Simulation summary

Crystal & Case & Theory & Remark & Stable charge state across the InAs band gap [e] \\
\hline
In dangling bond (backed by two As and two O) with added H near the interface of Al2O3 on In-terminated InAs(001) & 1.0 Å deep in InAs, from interface 1 at its cation-terminated top (001) face bordering Al2O3 & DFT-r2SCAN & one site in one model; shallow levels aren't counted; a lower structure may be missing; a form with H as a separate proton is probably lower & 0.00 \\